Simulation summary

compound & functional & remark & result \\
\hline
decomposition of the NO adsorbate to N and O adatoms on ruthenium (10-15) & harmonic transition-state theory on r2SCAN+rVV10//rev-vdW-DF2 & the same calculation in rev-vdW-DF2 missed its lab check on barriers & log10(k$_f$/s⁻¹) at 200 °C 12.6; log10(k$_f$/s⁻¹) at 300 °C 12.7; log10(k$_f$/s⁻¹) at 400 °C 12.7; log10 of the backward rate constant in site⁻¹ s⁻¹ at 300 °C and unit coverages -6.7 \\
surface reaction AlHBr$_2$_ads → AlHBr_ads + Br_ads on single-crystal Mo(110) & harmonic transition-state theory on rev-vdW-DF2 & this method missed its lab check on barriers; the saddle is mainly another motion than the bond's breaking & log10(k$_f$/s⁻¹) at 200 °C 12.0; log10(k$_f$/s⁻¹) at 300 °C 12.1; log10(k$_f$/s⁻¹) at 400 °C 12.1; reactive sticking coefficient at 300 °C (log10) 0.0 \\